ωB97M-V//ωB97X-D3(BJ) predicts that gaseous FeF2(CO)2 (name: dicarbonyldifluoroiron) (remark: not checked against measurements; a ground state's spin is unsure; spin-contaminated) has an adiabatic EA of 1.65 eV and a VDE of the anion of 2.57 eV.
r2SCAN gives an O atom (bonded to 2 In, 1 Ga and 1 Zn; 2.87 Å from the defect) at an O vacancy holding two H (charge 0; as two H on metals; the missing O was bonded to 2 In and 2 Zn; nearest metals Zn at 1.8 Å, Zn at 2.0 Å, In at 2.2 Å, Ga at 3.4 Å and Ga at 3.5 Å) in InGaZnO4 quenched into the amorphous state at 270 K ps⁻¹ (remark: not checked against measurements; a learned potential made the glass; includes a lasting rearrangement of the glass; with the core hole its sign may differ) an O 1s XPS binding energy shift (initial-state approximation) referenced to the mean of all O sites in the defect-free film of -0.10 eV and an O 1s binding energy shift in the initial-state approximation, relative to the same atom without the defect of -0.17 eV.